titanium germanide Ti3Ge2 in P4/mbm
functional: PBEsol
density: 6.14 g/cm³
energy above competing phases: 43 meV/atom
states at Fermi level: 0.85 per eV per atom

nickel gallium boride Ni9GaB8 in Cmcm
functional: revTPSS
formation energy: -0.30 eV per atom

Sn2O3 in R-3, (0001) surface
functional: r2SCAN+rVV10
semilocal electron affinity: 2.66 eV
semilocal ionisation energy: 5.35 eV

Fe3Zn4 intermetallic in P63/m, (0001) face, slab: large
functional: r2SCAN
adsorption energy of C by r2SCAN: 2.51 eV
adsorption energy of O by r2SCAN: -0.69 eV
adsorption energy of C less that of O by r2SCAN: 3.20 eV

Bi3ScO6 in R-3
functional: r2SCAN
bulk modulus: 70 GPa

zirconium tungsten molybdenum oxide Zr7WMo8O32 in I-42m
functional: r2SCAN+U
formation energy: -2.79 eV per atom

Tl2GeTe5 in P4/mbm
functional: r2SCAN+rVV10
shear modulus: 13 GPa
Young's modulus: 32 GPa

potassium tin sulfide K2SnS2 in P21/c
functional: HSE06
calculated band gap: 1.90 eV

BaCa(O2)2 in P-1
functional: r2SCAN
volume: 15.1 Å³ per atom

strontium iridium oxide Sr4Ir6O19 in I23, neutral V_Sr
functional: r2SCAN
change of the net moment by a vacancy: 0.74 μB

Y2TeSe2(011) surface in Immm
functional: r2SCAN+rVV10
surface energy: 0.47 J/m²

strontium iridium boride SrIr3B2 in P6/mmm
functional: r2SCAN
density: 13.86 g/cm³
energy above competing phases: 34 meV/atom
cohesive energy: 6.50 eV/atom
states at Fermi level: 0.16 per eV per atom